r2SCAN run on CaCu₆Ge₂ (space group P4/mmm) finished: spectral extent of optical hyperbolicity = 0.00 eV, average interband ε₂ between 800 and 2500 nm = 35
r2SCAN run on MgIn₅Sn₄ (space group P4/mmm) finished: spectral extent of optical hyperbolicity = 0.00 eV, average interband ε₂ between 800 and 2500 nm = 75
r2SCAN run on SrCu₃Ga₂ (space group Cmcm) finished: spectral extent of optical hyperbolicity = 0.00 eV, average interband ε₂ between 800 and 2500 nm = 38
r2SCAN run on BaRhZnIn (space group R3m) finished: spectral extent of optical hyperbolicity = 0.00 eV, average interband ε₂ between 800 and 2500 nm = 41
r2SCAN run on Ca2CuZn (space group Amm2) finished: spectral extent of optical hyperbolicity = 0.00 eV, average interband ε₂ between 800 and 2500 nm = 29
r2SCAN run on Ho₂Cu₂In (space group P4/mbm) finished: spectral extent of optical hyperbolicity = 0.00 eV, average interband ε₂ between 800 and 2500 nm = 32
r2SCAN run on SrMg6Ga2 (space group P4/mmm) finished: spectral extent of optical hyperbolicity = 0.00 eV, average interband ε₂ between 800 and 2500 nm = 44
r2SCAN run on Sc2FePd (space group P4/mmm) finished: spectral extent of optical hyperbolicity = 0.00 eV, average interband ε₂ between 800 and 2500 nm = 25
r2SCAN run on Ag2AuSn4 (space group C2/m) finished: spectral extent of optical hyperbolicity = 0.00 eV, average interband ε₂ between 800 and 2500 nm = 63
r2SCAN run on Sr₂IrSnN (space group P4/mmm) finished: spectral extent of optical hyperbolicity = 0.00 eV, average interband ε₂ between 800 and 2500 nm = 38
r2SCAN run on ScCoIrSi₂ (space group I4̄m2) finished: spectral extent of optical hyperbolicity = 0.00 eV, average interband ε₂ between 800 and 2500 nm = 29
r2SCAN run on Y₂Pd₄AlSi₃ (space group P4̄m2) finished: spectral extent of optical hyperbolicity = 0.00 eV, average interband ε₂ between 800 and 2500 nm = 30
r2SCAN run on Y2RuGa8 (space group P4/mmm) finished: spectral extent of optical hyperbolicity = 0.00 eV, average interband ε₂ between 800 and 2500 nm = 42
r2SCAN run on Sr₂Pd₃CuGe₄ (space group P4̄m2) finished: spectral extent of optical hyperbolicity = 0.00 eV, average interband ε₂ between 800 and 2500 nm = 20
r2SCAN run on RuO₂F₂ (space group P4₁2₁2) finished: spectral extent of optical hyperbolicity = 0.00 eV, average interband ε₂ between 800 and 2500 nm = 26
r2SCAN run on CuAl (space group P6̄m2) finished: spectral extent of optical hyperbolicity = 0.00 eV, average interband ε₂ between 800 and 2500 nm = 42
r2SCAN run on Ca4Ni3Ga (space group Pmm2) finished: spectral extent of optical hyperbolicity = 0.00 eV, average interband ε₂ between 800 and 2500 nm = 28
r2SCAN run on CaAu₂In₃ (space group Pmc2₁) finished: spectral extent of optical hyperbolicity = 0.00 eV, average interband ε₂ between 800 and 2500 nm = 67
r2SCAN run on Y₃ScIn₄ (space group P4/mmm) finished: spectral extent of optical hyperbolicity = 0.00 eV, average interband ε₂ between 800 and 2500 nm = 35
r2SCAN run on ordered Ba₀.₅Sr₀.₅Hg₂ (space group P6/mmm) finished: spectral extent of optical hyperbolicity = 0.00 eV, average interband ε₂ between 800 and 2500 nm = 29
r2SCAN run on Ca₃Mg₂Zn₇ (space group R3̄m) finished: spectral extent of optical hyperbolicity = 0.00 eV, average interband ε₂ between 800 and 2500 nm = 42
r2SCAN run on Ca₃LaAl₈ (space group R3m) finished: spectral extent of optical hyperbolicity = 0.00 eV, average interband ε₂ between 800 and 2500 nm = 42
r2SCAN run on SrNiCuIn (space group R3m) finished: spectral extent of optical hyperbolicity = 0.00 eV, average interband ε₂ between 800 and 2500 nm = 12
r2SCAN run on CaYPdPt (space group Amm2) finished: spectral extent of optical hyperbolicity = 0.00 eV, average interband ε₂ between 800 and 2500 nm = 24